Simulation summary

crystal, space group, system, method, remark, acceptor ionization energy (0/−) [eV], trap depth Ec − Et (0/−) [eV]
La3Ga5SnO14, P321, Ga on Sn's site, r²SCAN with HSE06 band edges, "By its imaginary polar vibration the perfect crystal would distort at 0 K, and these numbers are for the undistorted form", 1.33, 3.85